We ran PET-OMAD-S (machine-learned potential) on Ga<sub>7</sub>P<sub>2</sub>Bi<sub>4</sub>Sb (space group R3m) (remark: without LO-TO splitting) and found that its ω<sub>max</sub>(Γ) is 338 1/cm. When ordered CuGa<sub>0.2</sub>Al<sub>0.8</sub> (space group P4/mmm) is calculated with PBEsol (remark: without LO-TO splitting), the ω<sub>max</sub>(Γ) is 372 1/cm. We ran MACE-MPA-0 (machine-learned potential) on HfZrCuAuSn4 (space group Pmm2) (remark: without LO-TO splitting) and found that its ω<sub>max</sub>(Γ) is 177 1/cm. We ran MACE-MPA-0 (machine-learned potential) on KSnTa<sub>2</sub>O<sub>6</sub> (space group Fm-3m) (remark: without LO-TO splitting) and found that its ω<sub>max</sub>(Γ) is 742 1/cm. When NaIn<sub>3</sub>As<sub>2</sub>S<sub>2</sub> (space group P-4m2) is calculated with PBEsol (remark: without LO-TO splitting), the ω<sub>max</sub>(Γ) is 285 1/cm. We ran r2SCAN on CoRu<sub>2</sub>Sb (space group Fm-3m) (remark: without LO-TO splitting) and found that its ω<sub>max</sub>(Γ) is 218 1/cm. We ran MACE-MPA-0 (machine-learned potential) on Tl<sub>4</sub>MnSnF<sub>12</sub> (space group R-3m) (remark: without LO-TO splitting) and found that its ω<sub>max</sub>(Γ) is 558 1/cm. We ran MACE-MPA-0+D3(BJ) (machine-learned potential) on Au<sub>2</sub>TeBr<sub>6</sub> (space group R-3) (remark: without LO-TO splitting) and found that its ω<sub>max</sub>(Γ) is 166 1/cm. We ran PET-OMAD-S (machine-learned potential) on YAu2Zn5 (space group Immm) (remark: without LO-TO splitting) and found that its ω<sub>max</sub>(Γ) is 216 1/cm. We ran MACE-MPA-0 (machine-learned potential) on Ca<sub>5</sub>Bi<sub>2</sub>OSe (space group P4/mmm) (remark: without LO-TO splitting) and found that its ω<sub>max</sub>(Γ) is 303 1/cm. When Mo<sub>4</sub>RuPt<sub>2</sub>Ni (space group Amm2) is calculated with MACE-MPA-0 (machine-learned potential) (remark: without LO-TO splitting), the ω<sub>max</sub>(Γ) is 167 1/cm. We ran r2SCAN on K3TaSeTe3 (space group R3m) (remark: without LO-TO splitting) and found that its ω<sub>max</sub>(Γ) is 282 1/cm.